Calculated properties

With DFT-r2SCAN, we obtain for FeGa12Tb4 (Im-3m) a width of the hyperbolic range of photon energy of 0.00 eV, a chroma C* of 1, a lightness L* of 83, a redness a* of 0.00, a yellowness b* of -1 and a least plasma energy over polarisations of 4.08 eV.

Calculations on Co3SiU2 (P6_3/mmc) with DFT-r2SCAN yield a width of the hyperbolic range of photon energy of 0.00 eV, a chroma C* of 3, a lightness L* of 82, a redness a* of 1, a yellowness b* of 3 and a least plasma energy over polarisations of 2.29 eV.

With DFT-r2SCAN, we obtain for Ge3Li2Sr2 (Cmcm) a width of the hyperbolic range of photon energy of 0.00 eV, a chroma C* of 9, a lightness L* of 64, a redness a* of -1, a yellowness b* of -9 and a least plasma energy over polarisations of 2.01 eV.

Calculations on SmSnZn (P6_3/mmc) with DFT-r2SCAN yield a width of the hyperbolic range of photon energy of 0.04 eV, a chroma C* of 5, a lightness L* of 76, a redness a* of 5, a yellowness b* of 0.0 and a least plasma energy over polarisations of 1.52 eV.

With DFT-r2SCAN, we obtain for CN3Zr4 (R-3m) a width of the hyperbolic range of photon energy of 0.00 eV, a chroma C* of 57, a lightness L* of 85, a redness a* of 6, a yellowness b* of 57 and a least plasma energy over polarisations of 6.04 eV.

With DFT-r2SCAN, we obtain for Nb3GaC2 (P63/mmc) a width of the hyperbolic range of photon energy of 0.00 eV, a chroma C* of 7, a lightness L* of 82.2, a redness a* of -1, a yellowness b* of 7 and a least plasma energy over polarisations of 1.99 eV.

With DFT-r2SCAN, we obtain for Cu6Zr5 (Cmmm) a width of the hyperbolic range of photon energy of 0.00 eV, a chroma C* of 10, a lightness L* of 80, a redness a* of 2, a yellowness b* of 9 and a least plasma energy over polarisations of 2.05 eV.

Calculations on SeTeTi (P3m1) with r2SCAN+D4 yield a width of the hyperbolic range of photon energy of 0.06 eV, a chroma C* of 4, a lightness L* of 65, a redness a* of -3, a yellowness b* of 3 and a least plasma energy over polarisations of 0.66 eV.

Calculations on Cr2Te4V (C2/m) with r2SCAN+rVV10 yield a width of the hyperbolic range of photon energy of 0.00 eV, a chroma C* of 4, a lightness L* of 65, a redness a* of 3, a yellowness b* of -3 and a least plasma energy over polarisations of 1.29 eV.

Calculations on MnRhZn6 (P4/mmm) with DFT-r2SCAN yield a width of the hyperbolic range of photon energy of 0.00 eV, a chroma C* of 13, a lightness L* of 83.5, a redness a* of 0.00, a yellowness b* of 13 and a least plasma energy over polarisations of 2.69 eV.

Calculations on InMgSc (P-62m) with r2SCAN+rVV10 yield a width of the hyperbolic range of photon energy of 0.00 eV, a chroma C* of 4, a lightness L* of 81, a redness a* of 2, a yellowness b* of 4 and a least plasma energy over polarisations of 1.52 eV.

Calculations on Ni2RhTa (Amm2) with DFT-r2SCAN yield a width of the hyperbolic range of photon energy of 0.00 eV, a chroma C* of 1, a lightness L* of 82, a redness a* of -1, a yellowness b* of 0.0 and a least plasma energy over polarisations of 2.05 eV.

Calculations on Al4CoFe3 (I4/mmm) with DFT-r2SCAN yield a width of the hyperbolic range of photon energy of 0.00 eV, a chroma C* of 6, a lightness L* of 75, a redness a* of 3, a yellowness b* of 4 and a least plasma energy over polarisations of 2.96 eV.

With DFT-r2SCAN, we obtain for Mo2ReV (Immm) a width of the hyperbolic range of photon energy of 0.00 eV, a chroma C* of 3, a lightness L* of 79.3, a redness a* of 2, a yellowness b* of -2 and a least plasma energy over polarisations of 6.97 eV.

With DFT-r2SCAN, we obtain for Ca3Si2Zn (P2_1/m) a width of the hyperbolic range of photon energy of 0.00 eV, a chroma C* of 1, a lightness L* of 76, a redness a* of -1, a yellowness b* of 1 and a share of sunlight that a flat surface absorbs of 52 %.

Calculations on AlCuSm (P-62m) with DFT-r2SCAN yield a width of the hyperbolic range of photon energy of 0.00 eV, a chroma C* of 2, a lightness L* of 79, a redness a* of -1, a yellowness b* of 2 and a least plasma energy over polarisations of 2.65 eV.

Calculations on Dy3Ga2Ni6 (Im-3m) with r2SCAN+rVV10 yield a width of the hyperbolic range of photon energy of 0.00 eV, a chroma C* of 12, a lightness L* of 85, a redness a* of -3, a yellowness b* of 12 and a least plasma energy over polarisations of 2.19 eV.

Calculations on CoLa2Y (Pnma) with DFT-r2SCAN yield a width of the hyperbolic range of photon energy of 0.00 eV, a chroma C* of 2, a lightness L* of 82.9, a redness a* of -1, a yellowness b* of 2 and a least plasma energy over polarisations of 1.53 eV.

With DFT-r2SCAN, we obtain for SnTc2Ti3 (P4/mmm) a width of the hyperbolic range of photon energy of 0.00 eV, a chroma C* of 1, a lightness L* of 81, a redness a* of 0.00, a yellowness b* of -1 and a least plasma energy over polarisations of 1.69 eV.

Calculations on Cu3Zn (P-6m2) with DFT-r2SCAN yield a width of the hyperbolic range of photon energy of 0.00 eV, a chroma C* of 7, a lightness L* of 90, a redness a* of -1, a yellowness b* of 7 and a least plasma energy over polarisations of 8.27 eV.

Calculations on Al3CuRu2 (Cmmm) with DFT-r2SCAN yield a width of the hyperbolic range of photon energy of 0.00 eV, a chroma C* of 8, a lightness L* of 75.3, a redness a* of -1, a yellowness b* of 8 and a least plasma energy over polarisations of 4.10 eV.

With r2SCAN+rVV10, we obtain for Cu8K3S4Te2 (C2/m) a width of the hyperbolic range of photon energy of 0.64 eV, a chroma C* of 4, a lightness L* of 57, a redness a* of -2, a yellowness b* of 2.6 and a least plasma energy over polarisations of 0.21 eV.

Calculations on Hf3Zn3N (Fd-3m) with DFT-r2SCAN yield a width of the hyperbolic range of photon energy of 0.00 eV, a chroma C* of 6, a lightness L* of 76, a redness a* of 0.00, a yellowness b* of 6 and a least plasma energy over polarisations of 2.02 eV.

Calculations on PtRb2Sb (Cmcm) with DFT-r2SCAN yield a width of the hyperbolic range of photon energy of 0.46 eV, a chroma C* of 7, a lightness L* of 58, a redness a* of -2, a yellowness b* of -7 and a least plasma energy over polarisations of 0.42 eV.